First-principles data

Formula	Symmetry	System	Method	Remark	ΔH_f [eV atom⁻¹]
ZnCd₃Ta₂N₆	C2/m	-	PBEsol	-	-0.23
PtPS	P2₁3	-	HSE06	doubtful: it includes the strain energy of another functional's geometry	-0.50
MgGa₂Se₄	P4̄2m	-	SevenNet-0 (machine-learned potential)	-	-0.79
LaTaO₄	I4₁/a	-	SevenNet-l3i5+D3(BJ) (machine-learned potential)	-	-3.28
Ni₅GaSe₂	I4/mmm	two-dimensional crystal, thickness 1 layer	optB86b-vdW	doubtful: it includes the strain energy of another functional's geometry	-0.30
RhCo₅Ni₂	Pmmn	-	vdW-DF2	doubtful: it includes the strain energy of another functional's geometry	0.10
Ag₂ZnSnO₄	Pc	-	PBEsol	-	-0.90
Li₂IrCl₆	R3̄	-	rVV10	-	-1.28
Cu₈Sn	I4/mmm	-	WC	doubtful: it includes the strain energy of another functional's geometry	0.03
InAl₄PSb₄	I4̄	-	WC	doubtful: it includes the strain energy of another functional's geometry	-0.20
InPO₄	I4̄	-	HSE06	doubtful: it includes the strain energy of another functional's geometry	-2.12
Mg₂ZnSi	Amm2	-	HSE06	doubtful: it includes the strain energy of another functional's geometry	-0.04
Pd₂Cd₃In₃	Amm2	-	r²SCAN	-	-0.29
SiSTe	P2₁/c	two-dimensional crystal, thickness 1 layer	r²SCAN+rVV10	doubtful: it includes the strain energy of another functional's geometry	-0.36
YbAl2Si2	P-3m1	-	HSE06	doubtful: it includes the strain energy of another functional's geometry	-0.33
Ca₄Ag₂InGa	R3̄m	-	r²SCAN+SOC	doubtful: it includes the strain energy of another functional's geometry	-0.40